Calculated properties

1. CaCoTeO5(010) surface (space group #15), 9.2 Å slab: GGA-PBEsol net spin moment 0.4 μ_B/atom